single-silanol-terminated (101) surface of α-cristobalite SiO₂ with a hydroxyl density of 4.9 nm⁻², etch step (*O)3Si(OH) + H2O(g) → (*O)2Si(OH)2 + *OH (H2O breaking the Si-O back bond, with a neighbouring group of the surface as the proton's relay), 1.63 nm² supercell / r2SCAN+rVV10 / highest occupied level of the slab (before the step, relative to vacuum) -8.31 eV / lowest unoccupied level of the slab (before the step, relative to vacuum) -1.60 eV / change in the cell's outward dipole (at the transition state, from the surface before the step) -0.06 e Å
dimerized Si(100)-(2×1) with one terminal Si-H bond per dimer atom, etch step (*Si)SiBr3 + HBr(g) → *SiH + SiBr4(g) (HBr breaking the last Si-Si back bond; once the site has reacted with 2 HBr), 1.18 nm² supercell / r2SCAN+rVV10 (remark: its k-points omit Γ, so the gap may be too wide; may include the relief of strain in an etched pit) / highest occupied level of the slab (after the step, with any gaseous product gone, relative to vacuum) -5.28 eV / lowest unoccupied level of the slab (after the step, with any gaseous product gone, relative to vacuum) -3.44 eV